fluorinated m-HfO₂(1̄11) slab with F coverage of 18.3 nm⁻², one impact of a neutral 25 eV Ar atom, incident along the normal, aimed at a point 0.1 Å from the highest atom, which is F, on a line that passes 0.08 Å from F 1.8 Å above the top and 0.69 Å from Hf at the top, slab at 0 K
functional: r2SCAN molecular dynamics
remark: one trajectory, not a mean
greatest depth of the Ar (below the host's highest atom, negative above it): -2.68 Å
closest approach of the projectile to any F atom: 1.52 Å
closest approach of the projectile to any Hf atom: 2.89 Å